GGA-PBEsol gives substitutional germanium on the antimony site in Pd6Sb3Y2 (space group P31m, trigonal) (substitution level 1/9) a substitution energy of -0.4 eV.
r2SCAN meta-GGA predicts that substitutional antimony on the tellurium site in MnPd2Te4 (space group I41/amd, tetragonal) (substitution level 1/16) (remark: doubtful: it includes the strain energy of another functional's geometry) has a substitution energy of 0.2 eV.
rSCAN predicts that substitutional calcium on the zirconium site in c-zirconium(IV) nitride (space group I-43d, cubic) (substitution level 1/12) (remark: doubtful: it includes the strain energy of another functional's geometry) has a substitution energy of 4.2 eV.
r2SCAN meta-GGA predicts that substitutional oxygen on the sulfur site (site 4 of 4) in MnS4Y2 (space group Cmc21, orthorhombic) (substitution level 1/16) (remark: not the ground state) has a substitution energy of -1.9 eV.
PET-OMAD-S (machine-learned potential) gives substitutional lead on the arsenic site (next to 6 Hf) in As2Bi2Hf3Zr (space group P3m1, trigonal) (substitution level 1/8) a substitution energy of 2.5 eV.
optB88-vdW predicts that substitutional mercury on the gold site in Au2Mg3Zn (space group P4/mmm, tetragonal) (substitution level 1/16) (remark: doubtful: it includes the strain energy of another functional's geometry) has a substitution energy of 1.0 eV.
mBEEF predicts that substitutional arsenic on the sulfur site in CdMgSTe (space group I212121, orthorhombic) (substitution level 1/8) (remark: doubtful: it includes the strain energy of another functional's geometry) has a substitution energy of 2.5 eV.
SevenNet-0 (machine-learned potential) predicts that Ni substituting for Zn in LaPt2Zn3 (space group P6/mmm) (1 in 18) has a substitution energy of 0.4 eV.
optB88-vdW gives substitutional cadmium on the zinc site in BaPtZn (space group P63/mmc, hexagonal) (substitution level 1/12) (remark: doubtful: it includes the strain energy of another functional's geometry) a substitution energy of 0.4 eV.
r²SCAN+SOC predicts that Zn substituting for Rh in TiRh3 (space group Pm-3m) (1 in 24) (remark: doubtful: it includes the strain energy of another functional's geometry) has a substitution energy of -0.1 eV.
r2SCAN meta-GGA gives Ir substituting for Co in TaCo2Al (space group Fm-3m) (1 in 16) a substitution energy of -0.7 eV.
r2SCAN meta-GGA gives Nb substituting for Ti in TiCo4Au (space group F-43m) (1 in 4) (remark: doubtful) a substitution energy of 0.5 eV.
HSE06 hybrid DFT predicts that Na substituting for Sr in Sr2Rh3Sn (space group R-3m) (1 in 8) has a substitution energy of 1.1 eV.
HSE06 hybrid DFT gives substitutional tantalum on the niobium site in NbTe4Zr (space group P-3m1, trigonal) (substitution level 1/4) (remark: doubtful: it includes the strain energy of another functional's geometry) a substitution energy of 0.2 eV.
PET-OMat-S (machine-learned potential) predicts that substitutional strontium on the calcium site in calcium orthostannate (Ca2SnO4) (space group Pbam, orthorhombic) (substitution level 1/8) has a substitution energy of 0.5 eV.
GGA-PBEsol predicts that substitutional bismuth on the hafnium site in t-hafnia (substitution level 1/16) (remark: doubtful: two programs disagree under PBEsol) has a substitution energy of 8.2 eV.
r2SCAN meta-GGA gives substitutional iron on the lithium site (3-fold site) in anticotunnite lithia (substitution level 1/16) a substitution energy of 4.3 eV.
HSE06 hybrid DFT gives substitutional cesium on the barium site (7-fold site) in As2Ba2Mg (space group Cmc21, orthorhombic) (substitution level 1/12) a substitution energy of 3.1 eV.
MACE-MPA-0 (machine-learned potential) gives substitutional gallium on the beryllium site in Be2F8K2Sr (space group R-3m, rhombohedral) (substitution level 1/8) a substitution energy of 4.4 eV.
AM05 predicts that substitutional tellurium on the sulfur site in CdHg2S2Se (space group Cmc21, orthorhombic) (substitution level 1/12) (remark: doubtful: it includes the strain energy of another functional's geometry) has a substitution energy of 0.2 eV.
HSE06 hybrid DFT predicts that Ca substituting for Y in CsYZnTe3 (space group Cmcm) (1 in 6) (remark: doubtful: it includes the strain energy of another functional's geometry) has a substitution energy of 1.7 eV.
HSE06 hybrid DFT predicts that substitutional cadmium on the magnesium site (next to 3 Mg, 3 Pd and 1 Zn) in Mg6Pd2Zn (space group P-3m1, trigonal) (substitution level 1/24) has a substitution energy of 0.1 eV.
PET-OMAD-S (machine-learned potential) predicts that substitutional indium on the aluminum site in G-phase Al12Mn (substitution level 1/24) has a substitution energy of 0.6 eV.
r2SCAN meta-GGA predicts that substitutional bismuth on the lead site (next to 4 S and 2 Se) in PbSSeSn (space group P2/m, monoclinic) (substitution level 1/8) (remark: doubtful: the cells may differ in a second way, such as a distortion that only some of them made, so their differences needn't come from the stated change) has a substitution energy of 0.9 eV.